crystal  space group  case  functional  remark  result
otherwise H-covered Si(001)-2×1 with rebonded SB steps  -  reaction SiH2Cl2(g) → SiHCl2* + H* (dissociative adsorption) at the two atoms of the upper terrace's last dimer (bare Si and bare Si), 4.73 nm² cell  r²SCAN+rVV10  this method missed its lab check on barriers  Ea from the adsorbed state 0.19 eV; transition state energy with respect to the isolated reactants -0.13 eV; activation energy of the reverse reaction 2.25 eV; max(Ej − Ei) over all states i and later states j of the reaction path 0.19 eV
Ge  -  V_Ge–O_i pair, in its lowest form at each charge  DD-r²SCAN  -  lowest principal value of the elastic dipole tensor for q = -2, EF = E_VBM (positive = expansive) -13.9 eV; P2 (principal elastic dipole components ordered P1 ≤ P2 ≤ P3, positive = expansive), q = -2, EF = E_VBM 0.9 eV; largest principal elastic dipole component, q = -2, Fermi level referenced to and set at the VBM (positive sign for lattice dilation) 2.3 eV
gas-phase formation of SiH3SiHCl2 and SiH4 from SiH2Cl2 and Si2H6 by silylation  -  -  transition-state theory with Eckart tunneling on ωB97M-V//ωB97X-D3(BJ)  not checked against measurements  log10 k at 100 °C (high-pressure limit, k in cm³ molecule⁻¹ s⁻¹) -50.1; log10 k at 200 °C (high-pressure limit, k in cm³ molecule⁻¹ s⁻¹) -42.5; log10 k at 300 °C (high-pressure limit, k in cm³ molecule⁻¹ s⁻¹) -37.6; log10 k at 400 °C (high-pressure limit, k in cm³ molecule⁻¹ s⁻¹) -34.1
an O vacancy in amorphous In-Ga-Zn oxide (In:Ga:Zn = 4:1:1)  -  Fermi level at the conduction band minimum, against ½O2  HISS  a learned potential made the glass; not checked against measurements  standard deviation over samples of the lowest formation energy plus long-range migration barrier, charge +2 0.33 eV
gaseous Zr(OMe)2  -  name: dimethoxozirconium  ωB97M-V//ωB97X-D3(BJ)  a ground state's spin is unsure; spin-contaminated  zirconium 5s content of the orbital vacated by vertical electron removal 55 %; zirconium 4d content of the orbital vacated by vertical electron removal 39 %; vacated-MO fraction outside the free atoms' occupied AO shells (vertical ionization) 5 %; rms radius of the hole orbital for vertical ionization 1.8 Å
In-doped polar orthorhombic HfO2 (Pca2₁) with In on 6.25% of cation sites and charge-compensating vacancies on 1.56% of O sites  -  (001) film at -2% biaxial strain, one quasi-random Hf30In2O63 cell  r²SCAN+rVV10  not checked against measurements  unit-cell edge length a 5.127 Å; lattice constant b 4.928 Å; cell length c 5.131 Å
dissociation of an isolated ScCl2(SH) molecule into ScCl(SH) and Cl⁻ upon capture of a free electron  -  -  B2GP-PLYP-D3(BJ)//ωB97X-D3(BJ)  not checked against measurements  0 K thermochemical limit for the reaction 1.75 eV
non-crystalline In–Ga–Zn oxide with [In]:[Ga]:[Zn] = 1:1:4  -  O atom (of a hydroxyl; neighbours Zn at 2.20 Å (which has 6 O), In at 2.22 Å (5 O), Zn at 2.30 Å (4 O), In at 2.53 Å (5 O); H at 0.984 Å; 0.98 Å from the defect) at interstitial H (charge -1; as a hydroxyl; nearest metals Zn at 2.2 Å, Zn at 2.7 Å, In at 2.7 Å, Zn at 2.7 Å and Zn at 2.8 Å)  LAK ΔSCF on r²SCAN geometries  a learned potential made the glass; it may ionize in a larger cell; metals trap two of the electrons, and in HSE06 such forms are almost never as stable as charge +1; without the cell's charged background, about 0.2 eV higher per unit of positive charge  O 1s chemical shift in binding energy, referenced to the average of all O sites in the defect-free film 0.76 eV
gas-phase reaction InMe2(nBu) → InMe2 + nBu  -  -  a collision-limit estimate on CCSD(T)//PBE0-D3(BJ)  not checked against measurements  log10 of an upper bound on the high-pressure rate constant in s⁻¹ at 200 °C -8.4; log10 of an upper bound on the high-pressure rate constant in s⁻¹ at 300 °C -3.5; log10 of an upper bound on the high-pressure rate constant in s⁻¹ at 400 °C 0.0
SiH2I2 adsorbate on hexagonal La2O3(0001) bearing 10.0 OH per nm² from hydroxylation  -  coverage 0.83 per nm², reacted: split into SiH2I (on O) and I (on La), 1 I-Si bond opened  HSE06-D3//r²SCAN+rVV10  not checked against measurements; one of several forms of this termination; the surface is metastable, as it has a lower form; other products may be lower  reactive adsorption energy E_ads vs. gas-phase adsorbate (more negative = stronger binding) -3.64 eV
amorphous Al2O3 (7.2 F nm⁻²)  -  reaction Al* + 3 F* + 2 Hhfac(g) → Al vacancy + AlF(hfac)2(g) + 2 HF(g) at a top Al atom (originally bonded to 2 O and 2 F), 1.11 nm² cell  rev-vdW-DF2//r²SCAN+rVV10  r2SCAN+rVV10 missed its lab check on which materials etch; one patch of a glass that a learned potential made; the surface is metastable, as it has a lower form  overall reaction energy per removed atom 1.93 eV
amorphous SiO2 slab with an areal density of 4.1 OH per nm²  -  etch step (*O)Si(OH)3 + H2O(g) → *OH + Si(OH)4(g) (H2O breaking the last Si-O back bond, with a neighbouring group of the surface as the proton's relay; once the site has reacted with 1 H2O), at a site where one Si atom starts bonded to O at 1.61, O at 1.62, O at 1.63, O at 1.64 Å, 1.45 nm² cell  ωB97M-V//r²SCAN+rVV10 with a CCSD(T) cluster correction  r2SCAN+rVV10 missed its lab check on barriers; one patch of a glass that a learned potential made; one site of one small amorphous model; the surface is metastable, as it has a lower form  Ea from the adsorbed state 1.43 eV; TS energy relative to separated reactants 0.85 eV; transition-state energy relative to the adsorbed products 1.32 eV; overall energy barrier, desorption included (largest energy rise from any state to any later state) 1.43 eV
appearance of Cl⁺ from gaseous MgClBr under electron impact (co-products: MgBr + 2 e⁻)  -  -  PBE0-D3(BJ)//ωB97X-D3(BJ)  not checked against measurements  0 K thermochemical limit for the reaction 17.55 eV
H-covered Ge(001)-2×1  -  reaction C (second layer) + Ge (top layer) → C (top layer) + Ge (second layer) (direct exchange between the top two layers; the two bonded atoms swap places directly, with no adatom or vacancy to help), 2.56 nm² cell  r²SCAN+rVV10  a structure isn't fully relaxed  zero-point energy difference between transition state and initial state -0.08 eV
scandium-doped AlN, hexagonal BN-like polymorph with planarity enforced, 50% cation-site doping  -  clamped to the wurtzite phase's (0001) plane at -1% biaxial strain, one quasi-random Al24Sc24N48 cell  r²SCAN+rVV10  not checked against measurements  film energy relative to the wurtzite-type film 123.5 meV per formula unit
Ru(PF2)2(PF3)2* → Ru(PF2)(PF3)2* + PF2* on Ru(0001)  -  -  harmonic transition-state theory on optB88-vdW//rev-vdW-DF2  the same calculation in rev-vdW-DF2 missed its lab check on barriers  log10 kf(200 °C) in s⁻¹ 10.0; log10 kf(300 °C) in s⁻¹ 10.5; log10 kf(400 °C) in s⁻¹ 10.8; log10 of the site-normalized backward rate constant in s⁻¹ at unit coverages, 300 °C 10.9
gallium-doped TiO2 anatase (2 Ga in place of titanium and 1 vacant oxygen site in 12 formula units)  -  lowest arrangement found, stress-free, space group C2/m  GGA-PBEsol  not checked against measurements  min. optical phonon freq. at Γ (35 atoms/cell, no NAC) 81 cm⁻¹; frequency of the highest zone-center optical mode (35 atoms per cell, no LO/TO splitting) 910 cm⁻¹
m-HfO2(-111), initially bare, θ(HBr) = 10.7 nm⁻²  -  1.31 nm² cell  r²SCAN+rVV10  a rebuilt layer, which a real surface needn't reach  shift of the vacuum level from the unmodified surface, relative to the potential deep in the slab 1.30 eV
electron-impact fragmentation of CHFClI gas into the cation CFClI⁺ and the atomic anion H⁻  -  -  r²SCAN-D4//ωB97X-D3(BJ)  not checked against measurements  0 K thermochemical limit for the reaction 11.05 eV
gaseous V(SiH3)Cl3  -  name: trichloro(silyl)vanadium  ωB97M-V//ωB97X-D3(BJ)  -  ΔE for cation relaxation from the neutral equilibrium structure to a rearranged structure -1.55 eV; ΔE_relax (anion, neutral geometry → anion geometry) -0.63 eV
non-crystalline In–Ga–Zn oxide with [In]:[Ga]:[Zn] = 1:1:2  -  H atom (neighbours Zn at 2.20 Å (which has 4 O), In at 2.25 Å (5 O); nearest O at 1.83 and 2.63 Å; H at 0.787 Å) at an O vacancy holding two H (charge +1; as H2; the missing O was bonded to 2 In and 2 Zn; nearest metals In at 2.1 Å, Zn at 2.3 Å, In at 2.6 Å, Zn at 3.0 Å and Ga at 3.4 Å)  r²SCAN  a learned potential made the glass; it may ionize in a larger cell; this form is never the stable one in HSE06  l = 0 component of the spin population in the atom's PAW augmentation sphere 0.033 electrons
β-Si3N4(0001) with 6.0 F and 6.0 NH per nm², after replacing 0.7 N per nm² by 3 F each  -  reaction N(surface) + 3 HF(g) → 3 F(surface) + NH3(g), 1.50 nm² cell  HSE06//r²SCAN+rVV10  not checked against measurements; a rebuilt layer, which a real surface needn't reach  mean energy change of the reaction on going from zero to this coverage -2.25 eV
the aqueous conversion of [Nb(C6H6O7)(OH)3] (distorted octahedral, singlet, ligand bound by 1 alcohol O and 2 carboxyl O, protonated at carboxyl O ×2) to [NbO(C6H6O7)(OH)(H2O)2] (octahedral, singlet, ligand bound by 1 alcohol O and 1 carboxyl O, protonated at carboxyl O ×2)  -  balanced by liquid water; ligand, in any protonation state: citrate  PBE0-D3(BJ)/SMD//B3LYP-D4 with no outer waters  not checked against measurements  standard Gibbs free energy change at 25 °C 19.3 kJ mol⁻¹
short-circuited Al/PbZr0.5Ti0.5O3/Al heterostructure (tetragonal P4mm film, all layers (001)-oriented)  -  17 cation planes thick, ending in (Zr,Ti)O2, ordered alloy, fcc Al strained to fit the film, abrupt single-domain model  r²SCAN+rVV10  not checked against measurements  minimum principal strain of the electrode matched to the film (tensile positive) 0.1 %; highest eigenvalue of the in-plane strain tensor of the electrode matched to the film (tension positive) 0.1 %
Li2AuTl  F-43m  r2SCAN structure  HSE06 + Boltzmann transport with a constant mean free path  the same calculation in r2SCAN missed its lab check; the lattice has imaginary phonons at 295 K in one or more functionals  normal Hall coefficient at 295 K (low field, negative for n-type conduction) 0.614 ×10⁻¹⁰ m³/C
MnP-type NiSi  Pnma  Zr migration by the vacancy mechanism, path: the lowest for long-range travel along one line, on Ni's site, paired with a vacancy of Ni  r²SCAN  not checked against measurements  migration energy 2.22 eV
InGaZnO4 quenched into the amorphous state at 270 K ps⁻¹  -  In atom (bonded to 6 O; 3.21 Å from the defect) at interstitial H (charge +1; as a hydroxyl; nearest metals In at 2.4 Å, In at 2.6 Å, Zn at 2.8 Å, Zn at 2.8 Å and Ga at 2.8 Å)  r²SCAN  not checked against measurements; a learned potential made the glass; without the cell's charged background, about 0.2 eV higher per unit of positive charge; with the core hole its sign may differ  In 1s binding energy shift in the initial-state approximation, relative to the In mean in the pristine film 0.11 eV; initial-state In 1s core-level binding energy shift relative to the same atom in the defect-free structure 0.18 eV
reaction Ti(N(CH3)2)2* + H* → Ti(N(CH3)2)* + HN(CH3)2* on Al-terminated Al3Ti(110)  -  -  optB88-vdW//rev-vdW-DF2  the same calculation in rev-vdW-DF2 missed its lab check; the saddle is only one stage's, and another may be higher; DFT didn't follow the whole path  reaction barrier referenced to the separately adsorbed reactants 1.47 eV
appearance of Cl⁺ from gaseous RuH2Cl under electron impact (co-products: RuH2 + 2 e⁻)  -  -  B2GP-PLYP-D3(BJ)//ωB97X-D3(BJ)  not checked against measurements; a species has a lower, rearranged form  0 K thermochemical limit for the reaction 16.30 eV
cubic BN  F-43m  O_N–V_B pair, in its lowest form at each charge  HSE  not checked against measurements  ΔE^f (q = -1, EF = Ev, hydrostatic, ΔV/V0 = -1.5%) 37 meV; ΔE^f (q = -1, EF = Ev, hydrostatic, ΔV/V0 = +1.5%) -48 meV; ΔEf at +2% biaxial strain in the (001) plane, lowest-energy defect orientation, q = -1, EF = E_VBM -381 meV; formation energy at -1% strain under [110] uniaxial stress relative to the unstrained crystal, charge state -1, energetically most favourable orientation, Fermi level at the valence band maximum -88 meV; formation energy at +1% strain under [110] uniaxial stress relative to the unstrained crystal, charge state -1, energetically most favourable orientation, Fermi level at the valence band maximum -110 meV
tetragonal Mo2N  I41/amd  Ru_i migration  r²SCAN  -  net atomic charge of Ru from Bader analysis, lowest-energy state -0.62 e; magnetic moment of Ru in the lowest-energy state 0.0 μB; ground-state relaxation volume 19.3 Å³; d_min(Ru-Mo) in the lowest-energy configuration 2.32 Å; d_min(Ru-N) in the lowest-energy configuration 2.43 Å
adlayer of NH3 on the Al termination of RuAl(100)  -  1.07 nm² cell  r²SCAN+rVV10//rev-vdW-DF2  not checked against measurements; the program warned about an electronic state  average chemisorption or physisorption energy per adsorbate at 5.6 per nm², negative if bound -0.76 eV; average chemisorption or physisorption energy per adsorbate at 7.4 per nm², negative if bound -0.64 eV